Computed values

When ordered TaPtAl0.25In0.75 [P-43m] is calculated with DFT (r2SCAN), the electron effective mass m* is 0.24 m₀. We ran DFT (LDA) on a Pd5Te(100) slab [Cmmm] (8.1 Å film) and found that its mean density of states in a window of roughly ±0.2 eV centred on E_F is 0.953 states/eV per atom. We ran DFT (r2SCAN) on a vanadium-for-Mo substitution in rhombohedral MoS2 (1 in 12) (remark: doubtful: it includes the strain energy of another functional's geometry) and found that its substitution energy is -0.01 eV. We ran DFT (PBEsol) on Cs2HOCl [P21/m] and found that its electron effective mass m* is 0.39 m₀. When a two-dimensional (2D) nanosheet of HfSeTe [Cm] (1 layer) is calculated with rVV10, the WF is 4.91 eV. We ran DFT (r2SCAN) on Sr3Cu2Ge3 [Cmcm] and found that its volume is 24.6 Å³ per atom. We ran DFT (r2SCAN) on AlHfNbO6 [P4_2nm] and found that its direction-averaged hole mass m_h (harmonic mean) is 1.961 m₀. We ran mTASK on a neutral Mg-site vacancy (9-fold site) in BaMg5Ga2 [Immm] (32-atom cell) and found that its mean density of states in a window of roughly ±0.4 eV centred on E_F is 0.360 states/eV per atom.